DFT-PBEsol run on (110) AlN surface (space group F-43m), film 7.7 angstroms in thickness finished: surface energy = 2.43 J/m2
DFT-PBE run on Pd2GaSb (space group Pmn21), (100) surface, 5.6 Å film (remark: doubtful: it includes the strain energy of another functional's geometry) finished: surface energy = 0.93 J/m2
DFT-PBE run on ordered LiTa0.5Nb0.5O3 (space group R-3) finished: CBM effective mass = 0.62 m_0
DFT (LDA) run on 1T-Se2Ti, freestanding sheet, number of layers: 3 finished: cleavage energy Ecl = 0.35 J/m2
DFT-PBEsol run on (11-20) ordered Ga0.2Al0.8As0.6Sb0.4 surface (space group R3m), film 6.2 angstroms in thickness finished: IP = 5.10 eV
DFT (r2SCAN) run on ThWB4 (space group Cmmm), Ta substituting for W, 1 in 4 finished: energy of substitution = -0.80 eV
DFT (LDA) run on (10-11) Al4Mg surface (space group R-3m), film 10.1 angstroms in thickness (remark: doubtful) finished: density of electronic states g(E) within roughly 0.2 eV on either side of the Fermi level = 0.409 states/eV per atom
MACE-MPA-0 (machine-learned potential) run on AuSi3Sr (space group I4mm), palladium incorporated on the gold sublattice (Pd(Au)), ε_biaxial = +0.75%, strain plane (001) in the ordered-cell basis, doping level 1/9 finished: energy of substitution = -0.91 eV